Within PBE, MgCaO2 (R-3m) (+1% biaxial strain in the (11-20) plane) is found to have an effective mass of electrons of 0.35 m_0.
Sr2BiTaO6 (Pmm2) (on the lattice of Ba2BiTaO6) was studied in PBEsol (remark: doubtful), where its effective mass of electrons equals 0.98 m_0.
CdZnSc4O8 (No. 216) was studied in PBEsol, where its effective mass of electrons equals 0.38 m_0.
Within PBEsol, Zn4GeSiO8 (No. 82) (uniaxial strain ∥ [001]: +1.5%, transverse dimensions constant) is found to have an effective mass of electrons of 0.29 m_0.